{"compound": "an intermediate of the gas-phase ligand exchange WOF4 + AlH(CH3)2 → WH(O)F3 + Al(CH3)2F", "system": "singlet, with both the old and the new bonds", "method": "ωB97X-V", "W···Al separation in the additional bonding contact between the reactants [angstrom]": 3.06, "W-Al MBO (additional reactant–reactant bond)": 0.12, "Hirshfeld group charge Q of the atoms originating from the first reactant [e]": -0.12}